Computed values

adlayer of CN on the Si termination of TaSi2(10-12), 1.53 nm² surface supercell; RPBE//rev-vdW-DF2 (remark: not checked against measurements; the surface itself rearranges; may be far too high, as forms that rebuild the surface were set aside); adsorbate formation energy, averaged over all adsorbates at 11.8/nm², with respect to CH4(g), NH3(g) and H2(g): 3.08 eV
adlayer of OH on the Si termination of Mo5Si3(110), 1.01 nm² surface supercell; optB88-vdW//rev-vdW-DF2 (remark: not checked against measurements); E_form per adsorbate (mean, 1.0 nm⁻², reference states H2O(g), H2(g)): -1.07 eV; E_form per adsorbate (mean, 4.0 nm⁻², reference states H2O(g), H2(g)): -1.00 eV; E_form per adsorbate (mean, 6.0 nm⁻², reference states H2O(g), H2(g)): -0.98 eV; E_form per adsorbate (mean, 8.0 nm⁻², reference states H2O(g), H2(g)): -0.97 eV; E_form per adsorbate (mean, 9.9 nm⁻², reference states H2O(g), H2(g)): -0.98 eV; E_form per adsorbate (mean, 11.9 nm⁻², reference states H2O(g), H2(g)): -0.95 eV
CHC adsorbate layer on the Si termination of C49-TiSi2(021) (axis convention a < c < b), 1.36 nm² surface supercell; rev-vdW-DF2 (remark: not checked against measurements); E_form per adsorbate (mean, 0.7 nm⁻², reference states CH4(g), H2(g)): 2.59 eV; E_form per adsorbate (mean, 3.7 nm⁻², reference states CH4(g), H2(g)): 2.63 eV
adlayer of (CH3)3CN on the Si termination of NbSi2(10-12), 2.05 nm² surface supercell; optB88-vdW//rev-vdW-DF2 (remark: not checked against measurements); adsorbate formation energy, averaged over all adsorbates at 0.5/nm², with respect to CH4(g), NH3(g) and H2(g): 1.41 eV; adsorbate formation energy, averaged over all adsorbates at 1.0/nm², with respect to CH4(g), NH3(g) and H2(g): 1.43 eV; adsorbate formation energy, averaged over all adsorbates at 1.5/nm², with respect to CH4(g), NH3(g) and H2(g): 1.43 eV; adsorbate formation energy, averaged over all adsorbates at 2.0/nm², with respect to CH4(g), NH3(g) and H2(g): 1.46 eV; adsorbate formation energy, averaged over all adsorbates at 2.4/nm², with respect to CH4(g), NH3(g) and H2(g): 1.51 eV; adsorbate formation energy, averaged over all adsorbates at 2.9/nm², with respect to CH4(g), NH3(g) and H2(g): 1.60 eV
adlayer of dmap on Al/Ni-terminated NiAl(110), 0.94 nm² cell, dmap: 1-dimethylamino-2-propoxide; optB88-vdW//rev-vdW-DF2 (remark: not checked against measurements); integral formation energy per adsorbate at 1.1 nm⁻² coverage, vs. CH4(g), H2O(g), NH3(g) and H2(g): 2.74 eV; integral formation energy per adsorbate at 2.1 nm⁻² coverage, vs. CH4(g), H2O(g), NH3(g) and H2(g): 3.03 eV; integral formation energy per adsorbate at 3.2 nm⁻² coverage, vs. CH4(g), H2O(g), NH3(g) and H2(g): 3.19 eV; integral formation energy per adsorbate at 4.3 nm⁻² coverage, vs. CH4(g), H2O(g), NH3(g) and H2(g): 3.31 eV
an adlayer of iPr-amd on Co/Si-terminated CoSi(100), 1.56 nm² cell, iPr-amd: N,N'-diisopropylacetamidinate; r2SCAN+rVV10//rev-vdW-DF2 (remark: not checked against measurements; a forced packing, past saturation; the slab's lower magnetic state isn't used); adsorbate formation energy, averaged over all adsorbates at 2.6/nm², with respect to CH4(g), NH3(g) and H2(g): 6.88 eV
Mo(111) surface with a 2,4-pentanedionate adlayer, 1.2 nm² cell, acac: acetylacetonate; RPBE//rev-vdW-DF2 (remark: not checked against measurements); adsorbate formation energy, averaged over all adsorbates at 0.8/nm², with respect to CH4(g), H2O(g) and H2(g): 4.97 eV; adsorbate formation energy, averaged over all adsorbates at 1.7/nm², with respect to CH4(g), H2O(g) and H2(g): 4.94 eV; adsorbate formation energy, averaged over all adsorbates at 2.5/nm², with respect to CH4(g), H2O(g) and H2(g): 5.11 eV; adsorbate formation energy, averaged over all adsorbates at 3.3/nm², with respect to CH4(g), H2O(g) and H2(g): 5.74 eV; adsorbate formation energy, averaged over all adsorbates at 4.2/nm², with respect to CH4(g), H2O(g) and H2(g): 6.18 eV
overlayer of OH on the Si-terminated hexagonal MoSi2(10-11) surface, 1.07 nm² surface supercell; rev-vdW-DF2 (remark: not checked against measurements; the surface itself rearranges; a forced packing, past saturation); E_form per adsorbate (mean, 17.8 nm⁻², reference states H2O(g), H2(g)): -0.72 eV